crystal  symmetry  system  functional  remark  result
c-indium oxide  -  Mg-on-In substitution neighboring an In monovacancy, charge 0, spin 1, on the In site with 6 O at a mean 2.18 Å and the In site with 6 O at a mean 2.19 Å, about C1 symmetry, nucleus: O with 1 O at 1.21 Å, 1.21 Å from the atom with the most spin  HSE06 hybrid DFT  -  a_iso(¹⁷O) -41.2 MHz; anisotropic part b of the ¹⁷O hyperfine interaction (A∥ = a_iso + 2b) 44.6 MHz; CQ(¹⁷O) -9.06 MHz; asymmetry of the EFG tensor 0.13; Voronoi spin population of the atom 0.948 electrons; s-projected spin magnetization within the atom's PAW sphere 0.015 electrons
copper  Fm-3m, #225  substitutional Zn on the Cu site at the maximum of the generalized stacking fault energy (GSFE) curve for 1/2[1-10] slip on the (110) plane  RPBE on r2SCAN geometries  not checked against measurements  ΔE_seg (site adjacent to the fault plane, nearest position, negative = segregation favored) -0.050 eV
gas-phase reaction ZnMe2(py) → ZnMe2 + pyridine  -  py: pyridine  a collision-limit estimate on ωB97M(2)//PBE0-D3(BJ)  not checked against measurements; at the collision or kT/h limit  common logarithm of an upper bound on the high-pressure-limit rate constant in s⁻¹ at 200 °C 13.0
NO* dissociation to N* and O* on the Si-terminated CoSi2(111) surface  -  -  harmonic transition-state theory on rev-vdW-DF2  this method missed its lab check on barriers; the surface itself rearranges  log10 of the reverse rate constant in s⁻¹ at 300 °C, per site at unit coverages -3.0
otherwise clean AlN(11-20)  -  reaction NH2* → NH* + H* (decomposition of an adsorbed fragment; the group's H moves to a surface N atom that is three or more bonds from its site, and its N atom bonds to a surface Al atom that is two bonds from its site) at two bonded surface atoms (Al-NH2 and N-H), 1.07 nm² surface cell  RPBE//r2SCAN+rVV10  r2SCAN+rVV10 missed its lab check on barriers  energy barrier 1.79 eV; ΔE‡_rev 0.19 eV
rutile TiO2  -  (111) film strained 50% of the way to the lattice of WO2, space group C2/c, the ideal rutile cell's axes a ≤ b, single domain at 0 K and fixed strain  GGA-PBEsol  the same calculation in r2SCAN+rVV10 missed its lab check; undoped rutile TiO2 comes out much too soft  smallest principal value of the zero-frequency dielectric tensor 91.4; middle principal value of the diagonalised static permittivity tensor 144; maximum principal static relative permittivity 317
Ga-Zn-O in the amorphous phase (Ga:Zn at. ratio 5:1)  -  O atom (bonded to 1 Ga and 2 Zn; to 1 Ga and 3 Zn without the defect; 1.74 Å from the defect) at an O vacancy holding two H (charge +2; as one H on metal and a hydroxyl; the missing O was bonded to 2 Ga and 2 Zn; nearest metals Ga at 1.8 Å, Zn at 2.2 Å, Ga at 2.3 Å, Zn at 2.5 Å and Ga at 3.2 Å)  r2SCAN meta-GGA  not checked against measurements; a learned potential made the glass; without the cell's charged background, about 0.2 eV higher per unit of positive charge; with the core hole its sign may differ  initial-state contribution to the O 1s binding energy shift from the average over O atoms in the defect-free film -0.33 eV; initial-state O 1s core-level shift (CLS) from the same atom's binding energy in the pristine structure 0.12 eV
GaN in the flat-layer P6_3/mmc-type hexagonal structure (planarity imposed), 33.3% of cation sites occupied by Er  -  zero stress, one Ga32Er16N48 special quasirandom structure (SQS)  HSE06 on r2SCAN+rVV10 geometries  this method missed its lab check; 4f levels left out  computed band gap (counting any defect levels) 2.20 eV
aqueous Si–N bond cleavage in Si(NH2)2F-NHSiH3 (Si3N4 cluster model) by H2O with the assistance of H3PO4  -  with 3 extra explicit water molecules and 1 M etchant, via an associative route  ωB97M-V/SMD//B3LYP-D4  this method missed its lab check  Gibbs energy ΔG at 25 °C of the third intermediate (an adduct) referenced to infinitely separated reactants -49.5 kJ mol⁻¹; ΔG(isolated reactants → TS4 with 2 H transfers) at 25 °C -46.4 kJ mol⁻¹; ΔG(separated reactants → adduct Int4) at 25 °C -61.3 kJ mol⁻¹; G_rel of the 5th TS (Si-O bond scission, T = 25 °C, referenced to separated reactants) -3.4 kJ mol⁻¹; ΔG for forming the fifth intermediate, an adduct, from the separate reactants at 25 °C -49.5 kJ mol⁻¹; Gibbs energy of the sixth transition state relative to the separated reactants (Si-O forms, 25 °C) -10.6 kJ/mol
In2Sr  P63/mmc, #194  r2SCAN-optimized geometry  LAK + Boltzmann transport with a constant mean free path  not checked against measurements  orbital MR (B ⊥ I, Bλ = 100 T nm, three-axis average) 3.1 %; orbital MR (B ⊥ I, Bλ = 1000 T nm, three-axis average) 150 %; relative resistivity change from orbital motion in a longitudinal magnetic field, averaged over three axes at Bℓ = 100 T nm 0.45 %; relative resistivity change from orbital motion in a longitudinal magnetic field, averaged over three axes at Bℓ = 1000 T nm 6.6 %
aluminum  Fm-3m, #225  substitutional Pb on the Al site at the (111) intrinsic stacking fault, bulk site taken as the zero of energy  RPBE on rescaled r2SCAN geometries (VASP)  not checked against measurements  E_seg (hexagonal stacking, 1.2 Å from the fault midplane) -0.135 eV; segregation energy in a cubic-stacked layer 3.5 Å from the fault centre -0.023 eV
zb-GaN supercell whose cation sublattice is 2.08% beryllium and whose anion sublattice is 2.08% oxygen  -  zero stress, one Ga47BeN47O special quasirandom structure (SQS)  r2SCAN+rVV10  not checked against measurements  ΔE relative to wurtzite 13.4 meV per formula unit
the reaction cyclo[CCHCHCHCH]* → CHCHCHCCH* on Hf/N-terminated HfN(100)  -  -  optB88-vdW//rev-vdW-DF2  not checked against measurements; the program warned about an electronic state  reaction energy at infinite separation of the adsorbed species 1.04 eV
ruthenium in place of an tantalum atom in amorphous Ta39Al14N47  -  averaged over sites  RPBE on r2SCAN geometries  not checked against measurements; a learned potential made the glass  E_f of the substitutional defect relative to bulk Ru and bulk Ta 1.76 eV
dissociative ionization of gaseous TiCl2(NH3) into TiCl(NH3) + Cl⁺ + 2 e⁻ by electron impact  -  -  CCSD(T)//ωB97X-D3(BJ)  not checked against measurements; a ground state's spin is unsure  0 K thermochemical limit for the reaction 18.25 eV
palladium monosilicide  Pnma, #62  ideal stoichiometry  r2SCAN + transition-state theory with r2SCAN vibrations  this method missed its lab check on diffusion in compounds; a lower path may exist  Ea(Df.u., ∥ b, 300 °C) for net transport of whole formula units, non-tracer 2.34 eV; log10 of the mass-transport (not tracer) diffusion coefficient of whole formula units in cm²/s at 100 °C along the b axis -32.9; log10 of the mass-transport (not tracer) diffusion coefficient of whole formula units in cm²/s at 300 °C along the b axis -21.9; log10 of the mass-transport (not tracer) diffusion coefficient of whole formula units in cm²/s at 400 °C along the b axis -18.8; frequency factor of the diffusion coefficient for net transport of entire formula units in the b direction (not tracer diffusion) 0.05 cm²/s; ΔV* of the net-transport diffusivity of whole formula units (not tracer), along b 0.93 atomic volumes
CaF2(111) facet  -  reaction Ca* + 2 F* + SiBr4(g) → Ca vacancy + CaFBr(g) + SiFBr3(g) at a top Ca atom (originally bonded to 7 F), surface unit cell of 1.52 nm²  RPBE//r2SCAN+rVV10  r2SCAN+rVV10 missed its lab check on which materials etch  overall reaction energy, normalized per atom removed 3.98 eV
surface of dried amorphous SiO2, with exposed Si atoms under strain and 1.4 free OH per square nanometre  -  C atom (bonded to H and 2 C; C-C 1.37 to 1.44 Å) of intact adsorbed pyrrole, at a coverage of 0.69/nm²  r2SCAN ΔSCF on r2SCAN+rVV10 geometries  not checked against measurements; one small patch, and a learned potential made the glass; the surface is metastable, as it has a lower form  initial-state part of the C 1s shift (relative to C bonded to H and 2 C in gaseous pyrrole) 2.77 eV
Pd3NaO4  Pm-3n, #223  r2SCAN-optimized geometry  LAK  -  ρ₀λ product (constant mean free path approximation) 21.8 ×10⁻¹⁶ Ω m²
extra lanthanum atom in amorphous SiO2 with an OH content of one group per six Si atoms  -  q = 0, average of the lowest-energy sites of the cells  PBEsol on r2SCAN geometries  not checked against measurements; the glass is a bond-switching model  formation energy with μ_La = E(bulk La) -1.28 eV; E_sol (ref. free La atom) -6.03 eV
Ga-Zn-O in the amorphous phase (Ga:Zn at. ratio 1:5)  -  Zn atom (with a share of the trapped electrons; neighbours O at 2.02, 2.06 and 2.17 Å; nearest metal Zn at 2.51 Å; 3.29 Å from the defect) at an O vacancy holding one H (charge -1; as H on metal; the missing O was bonded to 4 Zn; nearest metals Zn at 1.8 Å, Zn at 1.8 Å, Zn at 2.2 Å, Zn at 2.7 Å and Zn at 3.3 Å)  r2SCAN meta-GGA  a learned potential made the glass; metals trap two of the electrons, and in HSE06 such forms are almost never as stable as charge +1  ns(defect) − ns(no defect) within the same atom's sphere 0.09
rutile TiO2 with 2 Y for Ti and 1 O vacancy in 8 formula units  -  lowest arrangement found, (001) film at 0% biaxial strain, space group Imm2, the ideal rutile cell's axes a ≤ b  GGA-PBEsol  not checked against measurements  unit-cell dimension a 4.757 Å; b lattice parameter 4.757 Å; unit-cell dimension c 3.126 Å; volume per formula unit 35.16 Å^3; maximum deviation of the cell angles from 90° 6.3 deg
a-In–Ga–Zn–O with cation ratio In:Ga:Zn = 2:2:1  -  In atom (bonded to 5 O; 3.17 Å from the defect) at interstitial H (charge -1; as H on metal; nearest metals In at 1.7 Å, In at 3.1 Å, In at 3.2 Å, Ga at 3.4 Å and Ga at 3.5 Å)  r2SCAN meta-GGA  such values missed their lab check, which had only other elements; a learned potential made the glass; usually not the lowest form at this charge; includes a lasting rearrangement of the glass  QCC C_Q for In-115 -233 MHz; asymmetry ηQ of the quadrupole coupling tensor 0.53
a-In–Ga–Zn–O with cation ratio In:Ga:Zn = 1:2:1  -  O atom (neighbours Ga at 1.96 Å (which has 5 O), In at 2.07 Å (5 O), In at 2.12 Å (6 O); 3.97 Å from the defect) at an O vacancy (charge 0; the missing O was bonded to 2 Ga and 1 Zn; nearest metals Zn at 1.6 Å, Ga at 1.6 Å, Ga at 1.6 Å, Ga at 3.1 Å and Ga at 3.3 Å)  r2SCAN with a full core hole  such values missed their lab check; a learned potential made the glass  E_onset(with defect) − E_onset(without defect) for the same atom's O K-edge absorption -0.76 eV; O K-edge XANES centroid shift (same atom, with defect minus without) -0.17 eV
gaseous W(CO)5  -  name: pentacarbonyltungsten  ωB97M-V//ωB97X-D3(BJ)  not checked against measurements  vertical electron affinity (VEA) 1.86 eV; EA (adiabatic) 2.07 eV; first VDE of the corresponding monoanion 2.27 eV
the gas-phase dissociative electron attachment e⁻ + GeMe(CF3) → Ge(CF3)⁻ + CH3  -  -  ωB97M-V//ωB97X-D3(BJ)  not checked against measurements  0 K thermochemical limit for the reaction 1.15 eV
Cu_i in amorphous Ta3N5  -  +1 charge state, Fermi level at the middle of the gap, averaged over supercells using the most stable site in each  DD-PBE0 on r2SCAN geometries  not checked against measurements; a learned potential made the glass  E_sol (ref. free Cu atom) -3.82 eV
wurtzite AlN co-doped with Mg (33.3% of cation sites) and Ta (16.7% of cation sites)  -  fully relaxed, single Al24Mg16Ta8N48 SQS, single domain  r2SCAN meta-GGA  the same calculation in r2SCAN+rVV10 missed its lab check; functionals disagree widely  piezoelectric strain coefficient d33,f of a laterally clamped film, along c 18.30 pm/V
Si(100)-(2×1), with one Cl on each dimer atom  -  etch step (*Ge)SiCl3 → *GeCl + SiCl2(g) (SiCl2 leaving; once the site has reacted with 2 Cl2; Ge in place of two of the site's Si neighbours), 1.18 nm² cell  transition-state theory on ωB97M-V//r2SCAN+rVV10  r2SCAN+rVV10 missed its lab check on barriers; includes the strain of a crowded layer  base-10 logarithm of the rate constant over the barrier, in s⁻¹, at 25 °C -10.4; base-10 logarithm of the rate constant over the barrier, in s⁻¹, at 250 °C -0.3; base-10 logarithm of the rate constant over the barrier, in s⁻¹, at 600 °C 5.1
isolated neutral Na–Sn atom pair  -  lowest electronic state found, positive when Sn carries the partial positive charge  scalar-relativistic r2SCAN  -  dipole moment with the atoms 0.6 Å apart 2.00 D; dipole moment with the atoms 0.7 Å apart 1.00 D; dipole moment with the atoms 0.8 Å apart -2.80 D; dipole moment with the atoms 0.9 Å apart -3.58 D; dipole moment with the atoms 1 Å apart -3.44 D; dipole moment with the atoms 1.1 Å apart -0.76 D
the gas-phase ligand exchange MoO2Br2 + SiH3N(CH3)2 → MoO2(N(CH3)2)Br + SiH3Br  -  -  ωB97X-D3(BJ)  -  reaction entropy ΔSr (298 K, 1 bar) -9.8 J/(mol K); ΣZPE(products) − ΣZPE(reactants) -0.3 kJ mol⁻¹
Si on W's site in amorphous WSi2  -  mean over sites  PBEsol on r2SCAN geometries  not checked against measurements; a learned potential made the glass; some hops differ from the host atom's; the glass settled further at some sites; sites were chosen for an easy hop of the host's atom  solute–vacancy binding energy for an adjacent W vacancy (positive = attraction) 0.63 eV; Ea(vacancy hop) − Ea(W self-hop), from barrier difference minus vacancy binding -1.65 eV